First-principles data

[ωB97M(2) with measured sublimation enthalpies and rev-vdW-DF2's formation energy of the solid] the reaction Ni(acac)2(g) + 4 SiH3Cl(g) → NiSi2(s) + 2 SiCl2(g) + 3 C2H2(g) + 4 CO(g) + 10 H2(g), acac: acetylacetonate (remark: the same calculation in ωB97M-V missed its lab check): change in enthalpy on reaction, ΔH, at 298 K = 12.40 eV
[CCSD(T) with measured sublimation enthalpies and rev-vdW-DF2's formation energy of the solid] reaction 7 Al(CH3CH(CH2)CH3)3(g) + TiBr4(g) → Al3Ti(s) + 4 Al(CH3CH(CH2)CH3)2Br(g) + 13 CH3C(CH2)CH3(g) + 13/2 H2(g): change in enthalpy on reaction, ΔH, at 298 K = 6.02 eV
[ωB97M(2) with measured sublimation enthalpies and rev-vdW-DF2's formation energy of the solid] reaction NbI5(g) + Si2Cl6(g) + 11/2 H2(g) → NbSi2(s) + 6 HCl(g) + 5 HI(g) (remark: the same calculation in ωB97M-V missed its lab check): change in enthalpy on reaction, ΔH, at 298 K = 5.18 eV
[CCSD(T) with measured sublimation enthalpies] reaction 2 AlH3(N(CH3)3)(g) + MoO2Cl2(g) → Mo(s) + 2 AlCl(g) + N(CH3)3(g) + HCN(g) + 2 CO(g) + 7 H2(g): change in enthalpy on reaction, ΔH, at 298 K = 4.77 eV
[ωB97M(2) with measured sublimation enthalpies] reaction Ir(cod)Cp(g) + 26 HCOOH(g) → Ir(s) + 39 CO(g) + 43/2 H2(g) + 13 H2O(g), cod: 1,5-cyclooctadiene (remark: the same calculation in ωB97M-V missed its lab check): change in enthalpy on reaction, ΔH, at 298 K = 24.03 eV
[ωB97M-V with measured sublimation enthalpies and rev-vdW-DF2's formation energy of the solid] net deposition reaction MoCl4 (g) + 12 SiHCl3 (g) -> MoSi2 (s) + 10 SiCl4 (g) + 6 H2 (g) (remark: this method missed its lab check): change in enthalpy on reaction, ΔH, at 298 K = -5.07 eV
[ωB97M-V with measured sublimation enthalpies] reaction 1/2 [RuCl2(CO)3]2(g) → Ru(s) + Cl2(g) + 3 CO(g) (remark: this method missed its lab check): change in enthalpy on reaction, ΔH, at 298 K = 3.68 eV
[ωB97M-V with measured sublimation enthalpies and rev-vdW-DF2's formation energy of the solid] reaction 1/2 Co2(CO)8(g) + Si2H6(g) → CoSi2(s) + 4 CO(g) + 3 H2(g) (remark: this method missed its lab check): change in enthalpy on reaction, ΔH, at 298 K = -1.56 eV
[ωB97M(2) with measured sublimation enthalpies and rev-vdW-DF2's formation energy of the solid] the reaction Rh(C2H4)2Cp(g) + AlCl3(g) + 2 H2(g) → RhAl(s) + CpH(g) + 2 C2H4(g) + 3 HCl(g) (remark: the same calculation in ωB97M-V missed its lab check): change in enthalpy on reaction, ΔH, at 298 K = 1.44 eV
[ωB97M-V with measured sublimation enthalpies and rev-vdW-DF2's formation energy of the solid] reaction Ru(C6H6)(chd)(g) + 1/2 Si2H6(g) → RuSi(s) + 2 C6H6(g) + 5/2 H2(g), chd: 1,3-cyclohexadiene (remark: this method missed its lab check): change in enthalpy on reaction, ΔH, at 298 K = -2.88 eV
[ωB97M-V with measured sublimation enthalpies] the reaction 3 Al(CH3)3(g) + 1/2 [RhCl3]2(g) + 3/2 H2(g) → Rh(s) + 3 Al(CH3)2Cl(g) + 3 CH4(g) (remark: this method missed its lab check): change in enthalpy on reaction, ΔH, at 298 K = -7.96 eV
[ωB97M(2) with measured sublimation enthalpies and rev-vdW-DF2's formation energy of the solid] the reaction 2 Al(CH3CH(CH2)CH3)3(g) + IrCp(CO)2(g) → IrAl(s) + AlCp(g) + 6 CH3C(CH2)CH3(g) + 2 CO(g) + 3 H2(g) (remark: the same calculation in ωB97M-V missed its lab check): change in enthalpy on reaction, ΔH, at 298 K = 4.40 eV